{"formula": "amorphous SiO2 with 4.1×10¹⁴ OH/cm²", "case": "reaction [C2H3O2]* + MoF6 → F* + [C2H3O2]MoF5 at a full inhibitor layer of acetic acid (bound by AcOH + OH* → C2H3O2* + H2O; 3.4 per nm²), 1.45 nm² cell", "xc": "HSE06-D3(BJ)//r2SCAN+rVV10", "remark": "not checked against measurements; an unconfirmed saddle; one patch of a glass that a learned potential made; the slab has a lower form", "apparent barrier (transition state vs. separated reactants) [eV]": 1.15, "energy barrier with respect to the adsorbed state [eV]": 1.50}
{"formula": "Cu(111) (clean surface)", "case": "reaction [Cl]* + Hf(NMe2)4 → NMe2* + [Cl]Hf(NMe2)3 (Hf(NMe2)4 = tetrakis(dimethylamido)hafnium) at a full inhibitor layer of trichloro(propyl)silane (bound by Si(nPr)Cl3 → SiC3H7Cl2* + Cl*; 2.0 per nm²), 1.48 nm² cell", "xc": "rev-vdW-DF2//r2SCAN+rVV10", "remark": "not checked against measurements; from a constrained structure, not a true saddle", "apparent barrier (transition state vs. separated reactants) [eV]": 0.43, "energy barrier with respect to the adsorbed state [eV]": 1.07}
{"formula": "bare Ru(0001)", "case": "reaction Ta(NMe2)5 → Ta(NMe2)4* + NMe2* (Ta(NMe2)5 = pentakis(dimethylamido)tantalum) at a full inhibitor layer of butanethiol (bound by BuSH → C4H9S* + ½ H2; 5.7 per nm²), less one molecule per cell,, 1.57 nm² cell", "xc": "rev-vdW-DF2//r2SCAN+rVV10", "remark": "not checked against measurements; from a constrained structure, not a true saddle", "apparent barrier (transition state vs. separated reactants) [eV]": 6.10, "energy barrier with respect to the adsorbed state [eV]": 6.71, "shift of the transition-state energy by the inhibitor, inhibited less uninhibited surface, each at its best site [eV]": 7.69}
{"formula": "amorphous Si3N4 with 4.3 NH2 and 4.3 NH per 100 Å² of surface", "case": "reaction [CH2O3S]H* + RuO4 → [CH2O3S]ORuO2(OH)* at a full inhibitor layer of methanesulfonic acid (bound by MeSO3H + NH2* → CH3SO3* + NH3; 3.4 per nm²), less one molecule per cell,, 1.16 nm² cell", "xc": "r2SCAN+rVV10", "remark": "not checked against measurements; an unconfirmed saddle; its edge-sharing tetrahedra may be unusually reactive; one patch of a glass that a learned potential made; the slab has a lower form", "apparent barrier (transition state vs. separated reactants) [eV]": 0.66, "energy barrier with respect to the adsorbed state [eV]": 1.37}
{"formula": "amorphous HfO2 with 6.7×10¹⁴ OH/cm²", "case": "reaction O-[C6H11]* + Ru(EtCp)2 → O-Ru(EtCp)* + [C6H11]EtCp (Ru(EtCp)2 = bis(ethylcyclopentadienyl)ruthenium) at a full inhibitor layer of 3-hexyne (bound by hexyne + H* → C6H11*; 2.5 per nm²), 1.19 nm² cell", "xc": "r2SCAN+rVV10", "remark": "not checked against measurements; an unconfirmed saddle; one patch of a glass that a learned potential made", "apparent barrier (transition state vs. separated reactants) [eV]": 2.87, "energy barrier with respect to the adsorbed state [eV]": 3.64}
{"formula": "Mo(110) (clean surface)", "case": "reaction Si(nPr)(OMe)3 → Si(nPr)(OMe)2* + OMe* (Si(nPr)(OMe)3 = trimethoxy(propyl)silane), 1.12 nm² cell", "xc": "optB88-vdW//r2SCAN+rVV10", "remark": "r2SCAN+rVV10 missed its lab check on barriers; a lower path may exist", "apparent barrier (transition state vs. separated reactants) [eV]": -1.97, "largest E_a from a path minimum [eV]": 0.04}
{"formula": "a-Si4O5N2", "case": "reaction Si-N + HF → Si-F + H-N of one molecule with one Si-N bond, at one 1.84 Å bond picked for a low product, with the attacked Si bonded to 3 O and 1 N, and the leaving N to 3 Si at angles of 110° and 142° to the bond", "xc": "rev-vdW-DF2 on r2SCAN+rVV10 geometries", "remark": "barely checked against measurements; a learned potential made the glass; probably about 0.2 eV too low, to judge by coupled cluster on molecules", "transition-state energy relative to the gas-phase molecule and pristine glass [eV]": 0.36, "barrier to reaction from the molecule's energetically most favourable state beside the bond [eV]": 0.38}
{"formula": "disordered RuO2/Ru(0001) with 3.8 OH nm⁻², a stand-in for ruthenium's native oxide", "case": "reaction MoOCl4 → MoCl4* + O*, 1.57 nm² cell", "xc": "RPBE//r2SCAN+rVV10", "remark": "r2SCAN+rVV10 missed its lab check on barriers; its electronic state is in doubt; one patch of a glass that a learned potential made; the reference surface relaxed to a lower form; the surface rearranged as it relaxed", "apparent barrier (transition state vs. separated reactants) [eV]": 0.53}
{"formula": "a-Si2N2O", "case": "reaction Si-O + HCl → Si-Cl + H-O of one molecule with one Si-O bond, at one 1.63 Å bond picked for a low transition state and for a low product, with the attacked Si bonded to 3 O and 1 N, and the leaving O to 2 Si at an angle of 120° to the bond", "xc": "PBE0-D3(BJ) on r2SCAN+rVV10 geometries", "remark": "barely checked against measurements; a learned potential made the glass; probably about 0.2 eV too low, to judge by coupled cluster on molecules; the attacked bond doesn't fully break", "transition-state energy relative to the gas-phase molecule and pristine glass [eV]": 0.33, "barrier to reaction from the molecule's energetically most favourable state beside the bond [eV]": 0.40}
{"formula": "hydrogenated amorphous silicon carbon nitride (SiCN:H) with 39 at.% H (model composition Si36N22C28H54)", "case": "reaction Si-C + H2 → Si-H + H-C of one molecule with one Si-C bond, at one 1.89 Å bond picked for a low product, with the attacked Si bonded to 1 H, 1 N and 2 C, and the leaving C to 1 H and 3 Si at angles of 90°, 110° and 146° to the bond", "xc": "rev-vdW-DF2 on r2SCAN+rVV10 geometries", "remark": "barely checked against measurements; the glass is a bond-switching model; probably about 0.2 eV too low, to judge by coupled cluster on molecules", "transition-state energy relative to the gas-phase molecule and pristine glass [eV]": 2.20, "barrier to reaction from the molecule's energetically most favourable state beside the bond [eV]": 2.33}
{"formula": "amorphous Si44N62H26 (a model of SiN:H at 20 at.% H concentration)", "case": "reaction Si-H + H2 → Si-H + H2 of one molecule with one Si-H bond, mean over 3 typical bonds", "xc": "PBE0-D3(BJ) on r2SCAN+rVV10 geometries", "remark": "barely checked against measurements; the glass is a bond-switching model; probably about 0.2 eV too low, to judge by coupled cluster on molecules; at some sites a higher saddle may lie on the way", "transition-state energy relative to the gas-phase molecule and pristine glass [eV]": 2.53, "barrier to reaction from the molecule's energetically most favourable state beside the bond [eV]": 2.45}
{"formula": "bare TiN(100) slab", "case": "reaction [C4H9O3P]H* + MoF6 → [C4H9O3P]MoF5* + HF at a full inhibitor layer of butylphosphonic acid (bound by BuPO3H2 → PC4H10O3* + ½ H2; 5.6 per nm²), less one molecule per cell,, 1.78 nm² cell", "xc": "r2SCAN+rVV10", "remark": "not checked against measurements; from a constrained structure, not a true saddle; the top may be a constrained point on the way into the layer", "apparent barrier (transition state vs. separated reactants) [eV]": -1.67}
{"formula": "amorphous Al2O3 with 7.2 OH per nm²", "case": "reaction Mo(CO)6 → Mo(CO)5* + CO at a full inhibitor layer of methanethiol (bound by MeSH + OH* → CH3S* + H2O; 4.5 per nm²), 1.11 nm² cell", "xc": "ωB97M-V//r2SCAN+rVV10", "remark": "not checked against measurements; from a constrained structure, not a true saddle; one patch of a glass that a learned potential made; the slab has a lower form", "apparent barrier (transition state vs. separated reactants) [eV]": 2.14, "energy barrier with respect to the adsorbed state [eV]": 2.90}
{"formula": "a-ZrSiO4", "case": "reaction Si-O + H2O → Si-OH + H-O of one molecule with one Si-O bond, mean over 3 typical bonds", "xc": "PBE0-D3(BJ) on r2SCAN+rVV10 geometries", "remark": "barely checked against measurements; a learned potential made the glass; probably about 0.2 eV too low, to judge by coupled cluster on molecules; the search is unsure in glasses with a metal; at some sites the attacked bond doesn't fully break; at some sites a higher saddle may lie on the way; at some sites the H passes by way of another atom", "transition-state energy relative to the gas-phase molecule and pristine glass [eV]": 1.22}
{"formula": "a-LaAlO3", "case": "reaction La-O + NH3 → La-NH2 + H-O of one molecule with one La-O bond, at one 2.33 Å bond picked as typical, with the attacked La bonded to 7 O, and the leaving O to 1 Al and 2 La at angles of 98° and 131° to the bond", "xc": "PBE0-D3(BJ) on r2SCAN+rVV10 geometries", "remark": "barely checked against measurements; a learned potential made the glass; other bonds change too; probably about 0.2 eV too low, to judge by coupled cluster on molecules; the search is unsure in glasses with a metal", "transition-state energy relative to the gas-phase molecule and pristine glass [eV]": 1.66, "barrier to reaction from the molecule's energetically most favourable state beside the bond [eV]": 0.24}
{"formula": "hydrogenated amorphous silicon carbide (SiC:H) with 42% H (modelled as Si40C44H60)", "case": "reaction Si-H + H2 → Si-H + H2 of one molecule with one Si-H bond, at one 1.48 Å bond picked as typical, with the attacked Si bonded to H at 1.48, C at 1.84, C at 1.88 and C at 1.95 Å, and the leaving H to 1 Si", "xc": "rev-vdW-DF2 on r2SCAN+rVV10 geometries", "remark": "barely checked against measurements; the glass is a bond-switching model; other bonds change too; probably about 0.2 eV too low, to judge by coupled cluster on molecules", "transition-state energy relative to the gas-phase molecule and pristine glass [eV]": 2.78, "barrier to reaction from the molecule's energetically most favourable state beside the bond [eV]": 2.67}
{"formula": "a-GeO2", "case": "reaction Ge-O + H2 → Ge-H + H-O of one molecule with one Ge-O bond, at one 1.75 Å bond picked as typical, with the attacked Ge bonded to 4 O, and the leaving O to 2 Ge at an angle of 132° to the bond", "xc": "r2SCAN+rVV10", "remark": "barely checked against measurements; a learned potential made the glass; probably about 0.2 eV too low, to judge by coupled cluster on molecules; reducing the cations instead may be far more favourable", "transition-state energy relative to the gas-phase molecule and pristine glass [eV]": 1.94, "barrier to reaction from the molecule's energetically most favourable state beside the bond [eV]": 2.02}
{"formula": "hydroxylated m-ZrO2(-111) slab carrying 4.5 bridging OH per nm²", "case": "reaction Ru(tmm)(CO)3 → Ru(tmm)(CO)2* + CO (Ru(tmm)(CO)3 = tricarbonyl(trimethylenemethane)ruthenium) at a full inhibitor layer of butylphosphonic acid (bound by BuPO3H2 + OH* → PC4H10O3* + H2O; 4.5 per nm²), less one molecule per cell,, 1.33 nm² cell", "xc": "ωB97M-V//r2SCAN+rVV10", "remark": "not checked against measurements; a surface atom is drawn up, over an unknown barrier; from a constrained structure, not a true saddle; the reference layer relaxed to a lower form", "apparent barrier (transition state vs. separated reactants) [eV]": 5.53, "energy barrier with respect to the adsorbed state [eV]": 6.19, "shift of the transition-state energy by the inhibitor, inhibited less uninhibited surface, each at its best site [eV]": 4.84}
{"formula": "Si22C22O33H66 supercell representing low-k OSG (SiCOH) with one terminal methyl per Si", "case": "reaction Si-CH3 + H2O → Si-OH + CH4 of one molecule with one Si-CH3 bond, at one 1.84 Å bond picked as typical, with the attacked Si bonded to 3 O and 1 C, and the leaving C to 3 H and 1 Si at angles of 109°, 112° and 112° to the bond", "xc": "r2SCAN+rVV10", "remark": "barely checked against measurements; the glass is a bond-switching model; probably about 0.2 eV too low, to judge by coupled cluster on molecules", "transition-state energy relative to the gas-phase molecule and pristine glass [eV]": 1.74, "barrier to reaction from the molecule's energetically most favourable state beside the bond [eV]": 2.04}
{"formula": "clean Si(001)-2×1, with one P atom just under the site", "case": "reaction AsH3(g) → AsH2* + H* (dissociative adsorption) at the two atoms of one dimer (bare Si and bare Si), 2.36 nm² cell", "xc": "RPBE//r2SCAN+rVV10", "remark": "r2SCAN+rVV10 missed its lab check on barriers; a lower path may exist", "apparent activation energy (TS relative to the separated reactants) [eV]": 0.16, "energy barrier of the reverse step [eV]": 2.03}
{"formula": "W(110) (clean surface)", "case": "reaction Hf(OtBu)4 → C16H35HfO4* + H* (by C-H scission; Hf(OtBu)4 = tetrakis(tert-butoxo)hafnium) at a full inhibitor layer of trimethoxy(propyl)silane (bound by Si(nPr)(OMe)3 → SiC5H13O2* + CH2O* + ½ H2; 2.0 per nm²), 1.48 nm² cell", "xc": "r2SCAN+rVV10", "remark": "not checked against measurements; an unconfirmed saddle; the inhibitors move aside, over an unknown barrier", "apparent barrier (transition state vs. separated reactants) [eV]": 0.99, "energy barrier with respect to the adsorbed state [eV]": 2.06, "shift of the transition-state energy by the inhibitor, inhibited less uninhibited surface, each at its best site [eV]": 3.90}
{"formula": "native oxide of tungsten, modeled as amorphous WO3 with 4.1 OH per nm²", "case": "reaction O-H* + MoCl5 → O-MoCl4* + HCl at a full inhibitor layer of butylphosphonic acid (bound by BuPO3H2 + OH* → PC4H10O3* + H2O; 1.4 per nm²), less one molecule per cell,, 1.46 nm² cell", "xc": "r2SCAN+rVV10", "remark": "not checked against measurements; one patch of a glass that a learned potential made", "apparent barrier (transition state vs. separated reactants) [eV]": -0.36, "energy barrier with respect to the adsorbed state [eV]": 0.66, "shift of the transition-state energy by the inhibitor, inhibited less uninhibited surface, each at its best site [eV]": -0.16, "ΔE, separated reactants → adsorbed products [eV]": -0.92, "energy of the separated products relative to the separated reactants [eV]": -0.58}
{"formula": "amorphous SiBCN network in which 8% of the atoms are hydrogen (simulation cell Si28B24N54C8H10)", "case": "reaction B-C + HF → B-F + H-C of one molecule with one B-C bond, lowest found in a search over such bonds", "xc": "r2SCAN on r2SCAN+rVV10 geometries", "remark": "barely checked against measurements; the glass is a bond-switching model; this glass's gap and easiest reactions may be those of defects; probably about 0.2 eV too low, to judge by coupled cluster on molecules; the molecule may have easier ways to react", "transition-state energy relative to the gas-phase molecule and pristine glass [eV]": 0.22}
{"formula": "phosphosilicate glass with one P to eight Si (modelled as Si32P4O74)", "case": "reaction P-O + HF → P-F + H-O of one molecule with one P-O bond, at one 1.58 Å bond picked for a low transition state, with the attacked P bonded to 4 O, and the leaving O to 1 P and 1 Si at an angle of 137° to the bond", "xc": "rev-vdW-DF2 on r2SCAN+rVV10 geometries", "remark": "barely checked against measurements; the glass is a bond-switching model; other bonds change too; probably about 0.2 eV too low, to judge by coupled cluster on molecules; the highest of 2 saddles; the H passes by way of another atom; a higher saddle may lie on the way", "transition-state energy relative to the gas-phase molecule and pristine glass [eV]": 0.59, "barrier to reaction from the molecule's energetically most favourable state beside the bond [eV]": 1.25}